DFT results

1. Sr2IrGe in R3m: DFT-r2SCAN formation energy from the elements -0.55 eV per atom